When the initial uptake of bis(tert-butylimido)bis(dimethylamido)molybdenum after the inhibitor 3-hexyne (100 Pa; a layer with a one-molecule gap in each cell wherever it stays) on bare TiN(100) surface versus an amorphous SiO2 surface with 4.1 OH per nm² (at 10 Pa precursor) is calculated with transition-state theory on r2SCAN+rVV10 (no better than guessing on published processes) (remark: this method missed its lab check on sticking probabilities; first steps on ideal surfaces, not a film's selectivity; one patch of a glass that a learned potential made; the limits are for a further step that takes 1 s or no time; the slab has a lower form; this approach missed its lab check on selectivity; uptake on SiO2 may be too high; uptake on TiN(100) is rough), the lower limit of the base-10 logarithm of the rate of uptake on TiN(100) relative to that on SiO2 at 150 °C is -18.6, the lower limit of the base-10 logarithm of the rate of uptake on TiN(100) relative to that on SiO2 at 250 °C is -19.4, the lower limit of the base-10 logarithm of the rate of uptake on TiN(100) relative to that on SiO2 at 350 °C is -20.0, the log10 of the TiN(100)/SiO2 uptake rate ratio, upper limit, at 150 °C is -16.3, the log10 of the TiN(100)/SiO2 uptake rate ratio, upper limit, at 250 °C is -15.4 and the log10 of the TiN(100)/SiO2 uptake rate ratio, upper limit, at 350 °C is -14.7.